Computed values

Compound; System; Functional; Remark; Electrostatic potential step (vacuum above minus below) [V]
single-layer α-In₂Se₃-structured In₂SSe₂ with atomic planes S/In/Se/In/Se from the bottom up; polarization-flipped form with the fourfold metal on top, at the lattice of the polar form with the fourfold metal at the bottom; HSE06 on r²SCAN+rVV10 geometries; not checked against measurements; 1.620
GaSe-prototype InTe (one layer) over a polar α-In₂Se₃-prototype Ga₂Se₃ monolayer; √3×√3 on 2×2 cells, rotated by 30°, the polar layer strained to fit, the polar layer's dipole away from GaSe-type InTe, which lies on its sixfold side; HSE06-D3(BJ) on r²SCAN+rVV10 geometries; not checked against measurements; -1.329
monolayer PtS2 on a polar monolayer of α-In2Se3-type Ga2Te3; 2×2 on √3×√3 cells, rotated by 30°, the polar layer strained to fit, the polar layer's dipole away from PtS2, which lies on its sixfold side; HSE06-D3(BJ) on r²SCAN+rVV10 geometries; not checked against measurements; -1.010
GaS monolayer on a polar single-layer CuGaP₂Se₆ substrate; (√3×√3)R30° on (1×1), polar layer strained to fit, with GaS on its Cu-free face and its dipole pointing away from that face; rev-vdW-DF2; not checked against measurements; -0.326